{"formula": "Ru (ruthenium)", "sg": "P63/mmc", "case": "B-N pair (interstitial B and interstitial N), 96 atoms in the defect-free supercell", "xc": "r²SCAN", "B-N distance (in the most stable configuration found) [Å]": 4.30}